Simulation summary

Task: estimate the LDA on r2SCAN+rVV10 geometries result for a free-standing (100) film of 6 cation layers cut from brookite (Pbca) TiO2 (indexed on a 9.2 × 5.4 × 5.1 Å cell, in-plane lattice relaxed, with areas as cut, bare) (remark: not checked against measurements).
Answer: surface energy γ (mean of both faces) 1.20 J m-2 and absolute vacuum-level difference between the two surfaces 0.00 eV

Q: What does r2SCAN+rVV10 give for a freestanding (211)-oriented antipolar Pbca HfO2 thin film with a thickness of 5 cation layers (hkl for a 10.0 × 5.2 × 5.0 Å cell, ε_biax = +1.5%, bare) (remark: not checked against measurements)?
A: The surface energy γ (mean of both faces, relative to the equally strained crystal) is 1.70 J m-2, the E_rel (ref. bulk m-phase, P21/c, at zero strain) is 533.4 meV per cation, the bulk energy change from the unstrained monoclinic (P21/c) phase to the parent crystal at the slab's strain is 43.6 meV per cation and the absolute vacuum-level difference between the two surfaces is 0.00 eV.

Task: estimate the one-shot HSE06 on r2SCAN+rVV10 orbitals and geometries result for a substrate-free Hf0.5Zr0.5O2 film 2 cation layers thick, cut parallel to the (-111) plane of the monoclinic P21/c crystal (clean slab, Hf planes alternating with Zr planes, in-plane lattice optimized, areas referred to the as-cut slab) (remark: not checked against measurements).
Answer: surface energy γ (mean of both faces) 0.98 J m-2 and ΔE vs. bulk monoclinic (P21/c) 671.4 meV per cation

Task: estimate the one-shot HSE06 on r2SCAN+rVV10 orbitals and geometries result for a freestanding (100)-oriented tetragonal ZrO2 (P42/nmc) thin film with a thickness of 8 cation layers (Miller indices based on a 3.6 × 3.6 × 5.2 Å unit cell, each surface carrying 3 extra O in peroxide form per 37 Å² cell) (remark: not checked against measurements; it may have no barrier to the lower form; only metastable).
Answer: surface energy γ (mean of both faces, relative to the crystal and free O2 at 0 K) 2.31 J m-2 and E − E_ref (ref.: bulk monoclinic P21/c with isolated O2 at 0 K) 769.4 meV per cation

Q: What does optB88-vdW//rev-vdW-DF2 give for a (211)-oriented surface of nickel disilicide (NiSi2) (Fm-3m) (remark: not checked against measurements; in this method the crystal is unstable against its neighbouring phases)?
A: The surface energy γ is 1.29 J m-2.

Q: What does r2SCAN+rVV10//rev-vdW-DF2 give for a (210)-oriented surface of trimolybdenum silicide (Mo3Si) (Pm-3n) (outer planes as cut: Mo4Si/Mo/Si/Mo at depths of 0.0/0.5/1.1/1.6 Å) (remark: not checked against measurements)?
A: The surface energy γ (at mid-range chemical potentials) is 3.44 J m-2.

Q: What does optB88-vdW//rev-vdW-DF2 give for the (321) surface of Mo (Im-3m) (remark: not checked against measurements)?
A: The surface energy γ is 3.13 J m-2.
In experiments on Mo (bcc, Im-3m), the mean surface energy is 2.2 J/m².

Q: What does RPBE//rev-vdW-DF2 give for the (110) surface of PdAl (P213) (outer planes as cut: Al/AlPd/Pd/Pd at depths of 0.0/0.7/1.4/1.7 Å) (remark: not checked against measurements)?
A: The surface energy γ is 1.51 J m-2.